First-principles data

When the CH$_{2}$NH* → CHNH* + H* step on the Si-terminated RhSi(011) slab (MnP prototype, axes b < a < c) is calculated with optB88-vdW//rev-vdW-DF2 (remark: not checked against measurements), the reaction energy E$_{rxn}$, non-interacting separate adsorbates is 0.07 eV.